Computed values

Cu2GeTe3 in Fdd2 by r²SCAN → formation energy per atom -0.12 eV atom⁻¹; vs observed: Cu2GeTe3 (phase not stated): formation enthalpy = -92 kJ/mol (298 K, EMF)
Sr3NiSb2O9 in P-3m1, trigonal by r2SCAN+SOC → magnetic moment 0.13 μB per atom
Zn4SSe2Te in Pmm2, at 1 GPa by GGA-PBEsol → average volume per atom 22.5 Å3/atom
Sr2HgPAs in Cmc21, orthorhombic by SevenNet-0 (machine-learned potential) (remark: doubtful: it relaxed to a cell whose proportions differ from the given one's by over 8%) → Hill shear modulus 15.71 GPa, aggregate Young's modulus Y (VRH) 40.43 GPa, Poisson's ratio (Voigt–Reuss–Hill average) 0.287, longitudinal sound speed in the polycrystalline material 3.088 km s⁻¹, polycrystalline shear wave velocity 1.689 km s⁻¹, elastic Debye temperature θ_D 182.4 K
MoSn4S8Se2 in P3m1, trigonal by r2SCAN+rVV10 → formation energy per atom -0.53 eV atom⁻¹
La2Cu3ZnSn4 in P-4m2, +1.5% biaxial strain in the (001) plane by mBEEF → electronic density of states near the Fermi level (within about 0.2 eV) 0.273 states/eV per atom
RbKBrI in P4/mmm, tetragonal, -0.8% biaxial strain in the (110) plane by DFT-LDA → strain-induced change in total energy 0.726 meV atom⁻¹, average in-plane stress (tensile positive) -0.381 GPa
LaRhSi2 in Cmcm, orthorhombic by PBEsol+DMFT → max. long-lived d moment (PM state) 0.033 Bohr magnetons, largest instantaneous d-shell magnetic moment 1.154 Bohr magnetons, mass enhancement factor 1.021
Cs2PtC6N6 in P-31m, trigonal by r²SCAN → bulk modulus 12 GPa
GdCoPbSi2 in Fmm2, orthorhombic by HSE → computed band-gap energy 0.00 eV
CuSn2 in Fm-3m, cubic, on the lattice of IrSn2 by HSE → computed band-gap energy 0.00 eV
Mg2HgO3 in C2/m, monoclinic by MACE-MPA-0 (machine-learned potential) → average volume per atom 11.7 Å3/atom
Ta10Si6C in P-31m, trigonal by r²SCAN → electronic density of states near the Fermi level (within about 0.4 eV) 0.398 states/eV per atom
Ba2Fe2OSe2H2 in I4/mmm, tetragonal by HSE → maximum atom-resolved spin moment 3.539 Bohr magnetons
ordered AlP0.5As0.5 in P-4m2, tetragonal by GFN1-xTB (tight binding) → average volume per atom 21.4 Å3/atom
Cu2SnGeO6 in Pmm2, -1% biaxial strain in the (001) plane by r2SCAN+D3(BJ) → average volume per atom 11.7 Å3/atom